CoRbO2 (space group I-42d) (transition: Néel) was studied in r²SCAN+U linear response, where its mean-field Néel temperature by linear response equals 1105 K, its Curie-Weiss temperature by linear response equals -1041 K, its magnon bandwidth by linear response equals 165 meV and its magnon speed by linear response equals 50.4 km/s.

FeRbSeBr2 (space group Pbcm) was studied in r²SCAN+rVV10, where its magnetic moment equals 0.00 μB per atom.